First-principles data

With WC, we obtain for Sc2InN3 [Immm] an average electron effective mass of 0.42 m₀.

With PBE+D3(BJ), we obtain for a nanosheet of ZrCl (two layers, parallel, Cl over Zr) a theoretical E_gap of 0.00 eV.